First-principles data

Q: What does r²SCAN give for Ag4RhF7 in F-43m?
A: The electric field gradient (EFG) V_zz at silver nuclei is 3.75 ×10²¹ V/m², the quadrupole asymmetry parameter for silver is 0.00 and the electric field gradient (EFG) V_zz at rhodium nuclei is 0.00 ×10²¹ V/m².

Task: estimate the r²SCAN result for Au5Al2 in C2/c.
Answer: modulus of rigidity 26.4 GPa, modulus of elasticity 74.0 GPa, Poisson's ratio ν 0.40, calculated density 14.3 g/cc, bulk modulus 124 GPa and universal anisotropy index A^U 1.4
As measured, Au5Al2 (orthorhombic) has a density of 14.9 g/cm³.

Q: What does GW (G0W0 from r²SCAN) give for MgGa2O4 (magnesium gallate) in P4_122?
A: The calculated E_gap is 5.67 eV.

Task: estimate the r²SCAN shifted to the HSE06 gap result for Cs4(HSeO4)(HSO4)3 in P1.
Answer: direct absorption onset at α = 1 μm⁻¹ 6.94 eV, calculated blueshift of the absorption onset from the bandgap 0.63 eV, direct absorption onset at α = 10 μm⁻¹ 8.01 eV, direct absorption coefficient at 589 nm 0.00 per μm and η_max of an ideal 0.5 μm thick solar cell (direct transitions only) 0.0 %

Task: estimate the r²SCAN+rVV10 result for CsBa2Br5 in P2_1/c.
Answer: cesium 5p occupation number per atom 6.0, occupied Cs 5p band center relative to the valence band maximum -6.48 eV, barium 5p occupation number per atom 6.0, occupied Ba 5p band center relative to the valence band maximum -11.06 eV, bromine 4p occupation number per atom 5.8 and occupied Br 4p band center relative to the valence band maximum -0.98 eV

Q: What does r²SCAN shifted to the HSE06 gap give for ferroelectric perovskite cadmium titanate in Pna2_1?
A: The direct absorption onset at α = 1 μm⁻¹ is 4.15 eV, the calculated blueshift of the absorption onset from the bandgap is 0.17 eV, the direct absorption onset at α = 10 μm⁻¹ is 4.33 eV, the direct absorption coefficient at 589 nm is 0.00 per μm and the η_max of an ideal 0.5 μm thick solar cell (direct transitions only) is 0.0 %.

Task: estimate the r²SCAN result for IrB2 (iridium diboride) in Pmmn.
Answer: calculated E_gap 0.00 eV

Q: What does r²SCAN give for La6PdZn in I4/mmm?
A: The lanthanum 5d density of states at the Fermi energy per eV per lanthanum atom is 0.90, the lanthanum 4f density of states at the Fermi energy per eV per lanthanum atom is 0.11, the palladium 4d density of states at the Fermi energy per eV per palladium atom is 0.25 and the zinc 3d density of states at the Fermi energy per eV per zinc atom is 0.009.

Q: What does r²SCAN give for BaSrPdAu in Amm2?
A: The barium 5d density of states at the Fermi energy per eV per barium atom is 0.54, the strontium 4d density of states at the Fermi energy per eV per strontium atom is 0.42, the palladium 4d density of states at the Fermi energy per eV per palladium atom is 0.082 and the gold 5d density of states at the Fermi energy per eV per gold atom is 0.032.

Task: estimate the r²SCAN result for CaLaNi4In2 in Pmm2.
Answer: imaginary part of the dielectric constant due to interband transitions at 3 eV 11 and imaginary part of the dielectric constant due to interband transitions at 5 eV 5.6

Task: estimate the r²SCAN result for Eu2O2(SO4) (europium oxysulfate) in C2/c.
Answer: calculated band gap in the semiconducting spin channel 5.02 eV

Q: What does r²SCAN+rVV10 give for (NH4)2C4O4 (ammonium squarate) in P2_1/c?
A: The mean Bader charge on carbon atoms is 0.86 e, the mean Bader charge on hydrogen atoms is 0.51 e, the mean Bader charge on oxygen atoms is -1.27 e and the mean Bader charge on nitrogen atoms is -1.21 e.

Q: What does r²SCAN give for RhCuSn4 in I4/mcm?
A: The shortest Rh–Cu bond length is 2.80 Å and the shortest Rh–Sn bond length is 2.81 Å.

Task: estimate the r²SCAN+rVV10 result for K4SrCl6 in R-3c.
Answer: Cl quadrupolar coupling constant C_Q (absolute value) 1.85 MHz and highest zero-field quadrupole resonance frequency of the Cl nuclei 0.989 MHz

Task: estimate the r²SCAN result for Zr5Fe4Au in P4/mmm.
Answer: Bader volume averaged over Zr sites 14.9 Å^3, Bader volume averaged over Fe sites 18.6 Å^3 and Bader volume averaged over Au sites 24.6 Å^3

Task: estimate the r²SCAN result for Li4PtHfO6 in C2.
Answer: E_above_hull 21 meV per atom, cohesive energy of the solid 5.18 eV per atom, calculated density 7.20 g/cc and formation enthalpy with spin-orbit coupling -2.236 eV per atom

Task: estimate the r²SCAN result for In3Ga7Sn2 in P2/m.
Answer: imaginary part of the dielectric constant due to interband transitions at 3 eV 8.8 and imaginary part of the dielectric constant due to interband transitions at 5 eV 2.1

Q: What does r²SCAN give for Rb2PtAuO4 in Amm2?
A: The net spin moment is 0.00 μ_B/atom.

Q: What does r²SCAN give for Fr2K3H5 in C2/m?
A: The r²SCAN bandgap excluding SOC is 3.08 eV.

Q: What does r²SCAN give for 99Ru Mössbauer spectroscopy of Y2Ru5Al9 in I4/mmm?
A: The average Mössbauer isomer shift (IS) referenced to ruthenium metal is -0.41 mm/s.

Task: estimate the r²SCAN result for Ba5Pt in Pmma.
Answer: magnetization 0.018 T and P(E_F) 3 %

Q: What does r²SCAN give for Zr2AlSi2 in Immm?
A: The imaginary part of the dielectric constant due to interband transitions at 3 eV is 17 and the imaginary part of the dielectric constant due to interband transitions at 5 eV is 13.

Q: What does r²SCAN give for Sc3IrGa3Si2 in P-62m?
A: The ΔE_f is -0.83 eV per atom.

Task: estimate the r²SCAN result for CaCoRuSi2 in I-4m2.
Answer: imaginary part of the dielectric constant due to interband transitions at 0.5 eV 29, imaginary part of the dielectric constant due to interband transitions at 0.75 eV 24, imaginary part of the dielectric constant due to interband transitions at 1 eV 22, imaginary part of the dielectric constant due to interband transitions at 1.25 eV 17, imaginary part of the dielectric constant due to interband transitions at 1.5 eV 19 and imaginary part of the dielectric constant due to interband transitions at 2 eV 14